Compound	Space group	Case	Functional	Remark	Result
the reaction Mo((CH3)3CN)2(N(CH3)2)2* → Mo((CH3)3CN)(N(CH3)2)2* + (CH3)3CN* on Mo(321) precovered with 1.8 (CH3)3CN per nm²	-	1.67 nm² cell	r2SCAN+rVV10//rev-vdW-DF2	the same calculation in rev-vdW-DF2 missed its lab check on clean surfaces' barriers; it may split as it lands	activation energy (Ea) relative to the adsorbed reactant state 0.63 eV
C	Fd-3m	substitutional zinc atom (ZnC), charge -1, spin 1/2, about C3v symmetry, nucleus: Zn with 4 C at 1.78 to 1.85 Å, part of the defect, 1.85 Å from the atom with the most spin	r2SCAN on HSE06 geometries	the isotropic part lacks core polarization	⁶⁷Zn isotropic hyperfine interaction A_iso -29.6 MHz; ⁶⁷Zn anisotropic hyperfine constant b (A∥ = a + 2b) 27.1 MHz
reaction of HOCl with GeH(GeH3)3 in water to give HCl and GeH(GeH3)2(OGeH3)	-	non-ionized species at 1 mol·L⁻¹ in pure water, solvent not modeled explicitly	DLPNO-CCSD(T)/CBS//B3LYP-D4 plus ωB97M-V/SMD solvation	checked against only a few measurements	free energy of reaction ΔGr (T = 25 °C) -250.3 kJ/mol
clean wurtzite ZnO(10-10)	-	ordered monolayer of the amine C4H11N (R-NH2 → RNH2*, R = butyl)	r2SCAN+rVV10 on rev-vdW-DF2 geometries	not checked against measurements; a small difference, which magnifies errors	differential reaction energy per molecule from 2.98 to 3.98 molecules/nm² (negative = favorable) -1.1 eV; differential reaction energy per molecule from 3.98 to 4.47 molecules/nm² (negative = favorable) -1.0 eV
amorphous InGaZnO4 with 6.9 OH/nm²	-	band of the Ga-O stretch of OH bonded to Ga (mixed with the bend of OH bonded to two Zn; the lower in wavenumber of 2 such; 2 modes per cell) at the reacting site before the step O-H* + AlMe3 → O-AlMe2* + CH4, simulation cell of 1.2 nm²	DFT (PBEsol)	not checked against measurements; one small patch, and a learned potential made the glass; rough, from few k-points	sum of the two in-plane components of the infrared intensity per cell 14 km/mol
amorphous InGaZnO_x (In/Ga/Zn molar ratio 4/1/1)	-	O atom (bonded to 3 In; 2.79 Å from the defect) at an O vacancy holding two H (charge +2; as one H on metal and a hydroxyl; the missing O was bonded to 4 In; nearest metals In at 2.1 Å, In at 2.3 Å, In at 2.5 Å, In at 2.6 Å and Ga at 3.3 Å)	r2SCAN meta-GGA	not checked against measurements; a learned potential made the glass; without the cell's charged background, about 0.2 eV higher per unit of positive charge; with the core hole its sign may differ	initial-state ΔBE(O 1s) vs. the O mean in the defect-free film -0.09 eV; initial-state O 1s core-level binding energy shift relative to the same atom in the defect-free structure 0.60 eV
scission of surface-bound CH3OH into surface-bound CH3 and OH on the Co/Si termination of CoSi2(110)	-	-	optB88-vdW//rev-vdW-DF2	the same calculation in rev-vdW-DF2 missed its lab check	activation energy (Ea) relative to the adsorbed reactant state 1.13 eV; Ea,app (from the gas-phase reactant) 0.42 eV
reaction Ru(C6H6)(chd)* → Ru(cyclo[CCHCHCHCHCH])(chd)* + H* on Al-terminated RuAl(100) precovered with 14.9 Al per nm²	-	1.61 nm² cell, chd: 1,3-cyclohexadiene	rev-vdW-DF2	this method missed its lab check on clean surfaces' barriers; the layer is metastable; it binds differently on the clean surface	change in transition-state energy from the clean surface, with both energies relative to the gas 0.20 eV
non-crystalline SiOₓ of composition x = 1.75 (Si40O70 cell)	-	reaction Si-Si + H2 → Si-H + H-Si of one molecule with one Si-Si bond, at one representative 2.35 Å bond, attacked Si coordinated to 3 O and 1 Si, leaving Si coordinated to 3 O and 1 Si at 105°, 112° and 116° to that bond	rev-vdW-DF2 on r2SCAN+rVV10 geometries	not checked against measurements; the glass is a bond-switching model	energy of the pre-reaction complex relative to the gas-phase molecule and the bare glass -0.09 eV
HCOOH/GaAs(110), clean surface	-	undissociated, 0.74 molecules/nm²	ωB97M-V//r2SCAN+rVV10	the same calculation in r2SCAN+rVV10 missed its lab check	E_ads (negative for stable adsorption) -0.91 eV
4H-SiC	P63mc	pair made of silicon-site magnesium and silicon-site magnesium (MgSi–MgSi), 4H polytype, charge 0, spin 2, on the hexagonal site of Si and the quasi-cubic site of Si, about C1 symmetry, nucleus: C with 3 Si at 1.84 to 1.85 Å and 1 Mg at 2.11 Å, 3.25 Å from the atom with the most spin	HSE06 hybrid DFT	a state with opposed spins is lower; the ground state is unsure	smallest-magnitude principal value of the ¹³C hyperfine tensor 3.48 MHz; middle principal component of the carbon-13 HFC tensor (ordered by magnitude) 3.61 MHz; A(¹³C) principal value (largest in magnitude) 22.4 MHz; part of the ¹³C hyperfine constant a_iso due to core-electron spin polarization -7.92 MHz
amorphous GeSe2	-	reaction Se-Se + H2S → Se-SH + H-Se of one molecule with one Se-Se bond, mean over 3 typical bonds	PBE0-D3(BJ) on r2SCAN+rVV10 geometries	barely checked against measurements; a learned potential made the glass; probably about 0.2 eV too low, to judge by coupled cluster on molecules; many such bonds gave no path; a higher saddle may lie on the way; at some sites a higher saddle may lie on the way	transition-state energy relative to the gas-phase molecule and pristine glass 1.51 eV; activation energy Ea from the lowest-energy pre-reaction state at the bond 1.90 eV
(100)-oriented TiN with 11.2 × 10¹⁴ oxygen atoms/cm² added to its bare surface	-	recoil ejection of Ti from the surface, Ti kicked along the outward surface normal with 23.52 eV, bonded by 1 Ti-N and 4 Ti-O bonds, 0.42 Å beneath the topmost atom, 0.71 nm² supercell, T = 0 K, single trajectory	r2SCAN molecular dynamics	-	outward z-displacement of Ti at time 5.61 fs 0.54 Å; outward z-displacement of Ti at time 11.52 fs 1.08 Å; outward z-displacement of Ti at time 16.82 fs 1.52 Å; outward z-displacement of Ti at time 24.06 fs 2.05 Å; outward z-displacement of Ti at time 32.76 fs 2.58 Å; outward z-displacement of Ti at time 41.44 fs 3.02 Å
MFM capacitor at V = 0 (film: Pca21 Hf0.5Zr0.5O2 (001), both electrodes: TaN (111) with Ta termination)	-	tFE = 10 cation layers, ordered cations, B1-TaN strained to the FE lattice, abrupt monodomain model, P vs. cubic fluorite	PBEsol on r2SCAN+rVV10 geometries	the same calculation in r2SCAN+rVV10 missed its lab check; an electrode reconstructed; includes any change in the interface's bonding	change in the interfacial barrier EC − EF on ferroelectric switching (P away from minus toward the electrode) -0.71 eV
a 5-atom Re cluster on bare TiC(100)	-	lowest flat-lying form	r2SCAN+rVV10	-	minimum Re–Re distance within the cluster 2.37 Å; minimum distance to surface C atoms 1.90 Å; Q_Bader of the cluster 0.41 e; net spin magnetisation of the cluster by Hirshfeld partitioning 1.5 Bohr magnetons; adhesion energy relative to the free cluster frozen in its supported geometry (positive = bound) 15.96 eV
amorphous InGaZnO_x (In/Ga/Zn molar ratio 2/3/1)	-	O atom (bonded to 1 In and 2 Ga at 1.83 to 2.11 Å), pristine structure from quench run 4	HSE06 on r2SCAN geometries	such values missed their lab check; a learned potential made the glass	NQCC C_Q for ¹⁷O 6.72 MHz
Ru	P63/mmc	randomly placed V atoms on Ru sites, 12.0 per 100 lattice sites	DFT (PBEsol)	-	DOS at EF 0.85 states/(eV atom)
m-HfO2	-	hafnium-site calcium (CaHf), defect charge -1, electron spin 1/2, point symmetry ~C1	r2SCAN on HSE06 geometries	this charge is never the stable one	total spin population on the Ca atoms 0.00 electrons; total spin population on the Hf atoms -0.04 electrons; total spin population on the O atoms 1.04 electrons
indium zinc oxide (amorphous, 2 In per 1 Zn)	-	O atom (bonded to 4 In at 2.17 to 2.23 Å), pristine structure from quench run 3	HSE06 on r2SCAN geometries	such values missed their lab check; a learned potential made the glass; the sign means little, as η is near 1	NQCC C_Q for ¹⁷O -2.33 MHz
aqueous cleavage of the Si-Si bond of Si(OH)3-SiH2PH2 (a cluster model of phosphorus-doped silicon) by water	-	associative pathway in pure water, 3 extra explicit H2O	DLPNO-CCSD(T)/CBS//B3LYP-D4 plus ωB97M-V/SMD solvation	this method missed its lab check	G(reactant complex) − G(separated reactants) at 25 °C 13.8 kJ/mol; ΔG of the first intermediate (adduct) vs. separated reactants at 25 °C 59.8 kJ/mol; Gibbs energy ΔG of the second TS (silicon–silicon bond cleavage and hydrogen transfer) relative to the separate reactants at 25 °C 107.7 kJ/mol; Gibbs free energy of the second intermediate (bond cleaved, new group on the central atom) relative to the separated reactants at 25 °C 79.3 kJ/mol; product-complex free energy at 25 °C, referenced to the free reactants -91.7 kJ/mol
Al2Au	Fm-3m	vacancy-mediated migration of nickel, Al sublattice, paired with V_Al, rich limits at the elemental references or the onset of spontaneous vacancy formation, other compounds not considered	RPBE on r2SCAN geometries	the same calculation in r2SCAN missed its lab check; an upper bound; diffusion in real samples may be far faster	Q with thermal equilibrium vacancies (Au-rich limit) 1.41 eV; Q with thermal equilibrium vacancies (Al-rich limit) 2.03 eV
wurtzite AlN	P63mc	Zn on Al's site next to a vacancy of N, charge +1, spin 1/2, about Cs symmetry, nucleus: Al with 4 N at 1.88 to 1.91 Å, 2.99 Å from the atom with the most spin, mean of 2 alike	HSE06 hybrid DFT	-	²⁷Al quadrupolar coupling constant -2.87 MHz; EFG asymmetry parameter η 0.86; net spin within the atom's Voronoi cell 0.003 electrons; s contribution to the site's PAW-sphere spin magnetisation 0.001 electrons; site-projected net spin of p character (PAW sphere) 0.001 electrons
AlF3	-	recoiling Al atom, α-AlF3 structure, bonded to 6 F, 176-atom cell at 0 K, kicked along [-0.28 1 -0.72 -0.28], 24° from pointing at a bonded neighbour, on a line that passes 0.8 Å from the F atom 1.6 Å ahead, one trajectory after a recoil of 74 eV	HSE06 on r2SCAN geometries	not checked against measurements	stored energy of the relaxed damage 12.62 eV
Co(CO)3(NO)* → Co(CO)2(NO)* + CO* on I-precovered (4.3 nm⁻²) Co/Si-terminated CoSi(100)	-	A = 1.17 nm²	harmonic transition-state theory on RPBE//rev-vdW-DF2	the surface itself rearranges; an adsorbed state may be short-lived; the barrier may be far too high, as the top wasn't joined to the reactant; no saddle, as the path falls straight to the products; may be too fast, as any rise to the separated fragments isn't counted; the reactant is unbound in this method, so this means little	log10(k1/s⁻¹), forward step, T = 200 °C 5.6; log10(k1/s⁻¹), forward step, T = 300 °C 6.8; log10(k1/s⁻¹), forward step, T = 400 °C 7.7